Q: What does r2SCAN+rVV10 give for CaAg(010) on SrSn(010)?
A: The work per unit area to separate the interface into two free surfaces is 0.93 J/m2, the shortest nearest-neighbor distance across the interface is 3.27 Å and the contact potential difference Φ(film) − Φ(substrate) is 0.91 eV.

Task: estimate the r2SCAN+rVV10 result for Y2C(0001) on Cs2SnCl6(111) (remark: this method failed a lab check: work of separation).
Answer: work per unit area to separate the interface into two free surfaces 2.58 J/m2